1. clean Si-Co-Si trilayer-terminated CoSi2(111), Si atom (in Cl5Si2; bonded to 3 Cl and Si) of reacted Si2Cl6 (split into Cl5Si2 (on Co) and Cl (on Co and Si)), surface concentration Γ = 0.91 nm⁻²: RPBE ΔSCF on r²SCAN+rVV10 geometries (remark: not checked against measurements; other products may be lower) Si 2p3/2 core-level shift (CLS) referenced to Si with 3 Cl and one Si as neighbors in the free Si2Cl6 molecule, with the surface's pre-adsorption work function added -2.31 eV
2. clean RuAl(110), Si atom (in C6H15O3Si; bonded to 3 O, and to Ru of the surface) of reacted Si(OEt)4 (split into C6H15O3Si (on Al and Ru) and C2H5O (on Al and Ru)), surface concentration Γ = 1.00 nm⁻²: PBEsol ΔSCF on r²SCAN+rVV10 geometries (remark: not checked against measurements; other products may be lower) core-level Si 2p3/2 binding-energy shift (relative to Si bonded to 4 O in gaseous Si(OEt)4, after adding the adsorbate-free surface's work function) -1.28 eV
3. amorphous SiO2 with 4.1 OH per nm², Si atom (in a molecule with no bond to the surface; bonded to O and 3 C) of intact adsorbed SiMe3(OMe), coverage 0.69 per nm²: r²SCAN ΔSCF on r²SCAN+rVV10 geometries (remark: not checked against measurements; one small patch, and a learned potential made the glass; the surface is metastable, as it has a lower form) core-level Si 2p3/2 binding-energy shift (relative to Si bonded to O and 3 C in gaseous SiMe3(OMe)) -0.20 eV, initial-state part of the Si 2p3/2 shift (relative to Si bonded to O and 3 C in gaseous SiMe3(OMe)) 0.50 eV, final-state (screening) part of the Si 2p3/2 shift (relative to Si bonded to O and 3 C in gaseous SiMe3(OMe)) -0.70 eV
4. pristine (0001) facet of α-phase Al2O3, Si atom (in C4H12NSi; bonded to 2 C and N, and to O of the surface) of reacted SiMe2(NMe2)2 (split into C4H12NSi (on Al and O) and C2H6N (on Al)), surface concentration Γ = 0.73 nm⁻²: PBEsol ΔSCF on r²SCAN+rVV10 geometries (remark: not checked against measurements; other products may be lower) Si 2p3/2 core-level shift relative to Si bonded to 2 N and 2 C in gas-phase SiMe2(NMe2)2 0.69 eV
5. bare Rh(111), Si atom (bonded to 3 N, and to 2 Rh of the surface) of intact adsorbed SiH(NMe2)3, coverage 1.01 per nm²: r²SCAN ΔSCF on r²SCAN+rVV10 geometries (remark: not checked against measurements; partly dissociated, with a bond stretched by over 18%; at best metastable, as a reacted form is lower) core-level Si 2p3/2 binding-energy shift (relative to Si bonded to H and 3 N in gaseous SiH(NMe2)3, after adding the adsorbate-free surface's work function) -0.68 eV, initial-state part of the Si 2p3/2 shift (relative to Si bonded to H and 3 N in gaseous SiH(NMe2)3, after adding the adsorbate-free surface's work function) 2.33 eV, final-state (screening) part of the Si 2p3/2 shift (relative to Si bonded to H and 3 N in gaseous SiH(NMe2)3, after adding the adsorbate-free surface's work function) -3.01 eV
6. clean NiSi(010) (Pnma setting, b the shortest axis), Si atom (bonded to 2 H and N, and to 2 Ni and Si of the surface) of intact adsorbed SiH3(NiPr2), surface concentration Γ = 0.89 nm⁻²: RPBE ΔSCF on r²SCAN+rVV10 geometries (remark: not checked against measurements; the thin slab distorts; the surface is metastable, as it has a lower form) ΔBE(Si 2p3/2) vs. Si bonded to 3 H and N in SiH3(NiPr2)(g) (adsorbate-free surface work function added) -0.92 eV
7. Ir(111) with one fcc-bound O atom per four top-layer Ir atoms (2×2 periodicity), Si atom (in C6H15O3Si; bonded to 3 O, and to O of the surface) of reacted Si(OEt)4 (split into C6H15O3Si (on Ir and O) and C2H5O (on Ir)), surface concentration Γ = 0.98 nm⁻²: r²SCAN ΔSCF on r²SCAN+rVV10 geometries (remark: not checked against measurements; other products may be lower) core-level Si 2p3/2 binding-energy shift (relative to Si bonded to 4 O in gaseous Si(OEt)4, after adding the adsorbate-free surface's work function) -0.42 eV, initial-state part of the Si 2p3/2 shift (relative to Si bonded to 4 O in gaseous Si(OEt)4, after adding the adsorbate-free surface's work function) 1.49 eV, final-state (screening) part of the Si 2p3/2 shift (relative to Si bonded to 4 O in gaseous Si(OEt)4, after adding the adsorbate-free surface's work function) -1.91 eV
8. amorphous InGaZnO4 with 6.9 OH groups/nm², Si atom (bonded to 3 C, and to O of the surface) of intact adsorbed SiMe3Cl, surface concentration Γ = 0.86 nm⁻²: r²SCAN ΔSCF on r²SCAN+rVV10 geometries (remark: not checked against measurements; one small patch, and a learned potential made the glass; the surface is metastable, as it has a lower form; partly dissociated, with a bond stretched by over 18%; at best metastable, as a reacted form is lower) Si 2p3/2 binding energy minus that of Si bonded to 3 C and one Cl in Si(CH3)3Cl gas -1.13 eV, initial-state part of the Si 2p3/2 shift (relative to Si bonded to 3 C and Cl in gaseous SiMe3Cl) -0.05 eV, final-state (screening) part of the Si 2p3/2 shift (relative to Si bonded to 3 C and Cl in gaseous SiMe3Cl) -1.08 eV
9. clean TiN(100), Si atom (in C3H9Si; bonded to 3 C, and to N of the surface) of the adsorbed product of the step SiMe3(NMe2) → SiMe3* + NMe2*, surface concentration Γ = 0.86 nm⁻²: RPBE ΔSCF on r²SCAN+rVV10 geometries (remark: not checked against measurements; the product may have lower forms; the hole is probably overscreened in this small cell) core-level Si 2p3/2 binding-energy shift (relative to Si bonded to N and 3 C in gaseous SiMe3(NMe2), after adding the adsorbate-free surface's work function) -1.60 eV
10. β-Si3N4(0001) with 6.0 NH2 and 6.0 NH per nm², Si atom (in Cl2Si; bonded to 2 Cl, and to N and Si of the surface) of reacted SiCl2 (turned into Cl2H2NSi (with NH2 from the slab, on Si)), coverage 0.67 per nm²: HSE06 ΔSCF on r²SCAN+rVV10 geometries (remark: not checked against measurements; other products may be lower) Si 2p3/2 binding energy shift relative to Si bonded to 2 Cl in gas-phase SiCl2 -3.49 eV
11. clean Mo(110) surface, Si atom (in SiH2; bonded to 2 H, and to 4 Mo of the surface) of the adsorbed product of the step SiH3* → SiH2* + H* (earlier: SiH4 dissociates at its bond to H), surface concentration Γ = 0.89 nm⁻²: RPBE ΔSCF on r²SCAN+rVV10 geometries (remark: not checked against measurements; the product may have lower forms) ΔBE(Si 2p3/2) vs. Si bonded to 4 H in gas-phase SiH4, after adding the work function Φ of the adsorbate-free surface -3.45 eV
12. amorphous HfO2 with 6.7 OH groups/nm², Si atom (bonded to O and 3 C) of intact adsorbed SiMe3(OEt), surface concentration Γ = 0.84 nm⁻²: r²SCAN ΔSCF on r²SCAN+rVV10 geometries (remark: not checked against measurements; one small patch, and a learned potential made the glass) core-level Si 2p3/2 binding-energy shift (relative to Si bonded to O and 3 C in gaseous SiMe3(OEt)) -0.43 eV, initial-state part of the Si 2p3/2 shift (relative to Si bonded to O and 3 C in gaseous SiMe3(OEt)) 0.63 eV, final-state (screening) part of the Si 2p3/2 shift (relative to Si bonded to O and 3 C in gaseous SiMe3(OEt)) -1.06 eV
13. bare Ge(100) p(2×2) surface with tilted dimers, Si atom (in H8NSi3; bonded to 3 H and N; Si-N 1.72 Å) of reacted trisilylamine (split into H8NSi3 (on Ge) and H (on Ge)), surface concentration Γ = 0.78 nm⁻²: HSE06 ΔSCF on r²SCAN+rVV10 geometries (remark: not checked against measurements; other products may be lower) ΔEB(Si 2p3/2) relative to gaseous SiH3(NSi2H6) (reference Si bound to 3 H and N) -0.92 eV
14. clean monoclinic ZrO2(-111) surface, Si atom (in F3Si; bonded to 3 F, and to O of the surface) of reacted SiF4 (split into F3Si (on O and Zr) and F (on Zr)), surface concentration Γ = 0.75 nm⁻²: r²SCAN ΔSCF on r²SCAN+rVV10 geometries (remark: not checked against measurements; other products may be lower) Si 2p3/2 binding energy shift relative to Si bonded to 4 F in gas-phase SiF4 -2.40 eV, Si 2p3/2 XPS shift due to initial-state effects, relative to Si with 4 bonded F neighbors in SiF4 vapor -0.54 eV, Si 2p3/2 core-level shift minus its initial-state part, relative to Si bonded to 4 F in gas-phase SiF4 -1.86 eV
15. Si(100)-(2×1), with one NH2 and one H on each dimer, and every NH2 on the same side of the row, Si atom (bonded to H and 3 Cl, and to N of the surface) of intact adsorbed SiHCl3, coverage 0.85 per nm²: r²SCAN ΔSCF on r²SCAN+rVV10 geometries (remark: not checked against measurements) Si 2p3/2 core-level shift relative to Si bonded to H and 3 Cl in gas-phase SiHCl3 -2.86 eV, initial-state part of the Si 2p3/2 shift (relative to Si bonded to H and 3 Cl in gaseous SiHCl3) -1.07 eV, final-state (screening) part of the Si 2p3/2 shift (relative to Si bonded to H and 3 Cl in gaseous SiHCl3) -1.79 eV
16. pristine (101) facet of anatase TiO2, Si atom (in C3H9Si; bonded to 3 C, and to O of the surface) of the adsorbed product of the step SiMe3(NMe2) → SiMe3* + NMe2*, surface concentration Γ = 0.86 nm⁻²: HSE06 ΔSCF on r²SCAN+rVV10 geometries (remark: not checked against measurements; the product may have lower forms) binding-energy shift ΔEB of the Si 2p3/2 level from that of Si bound to N and 3 C in gaseous (CH3)3SiN(CH3)2 0.50 eV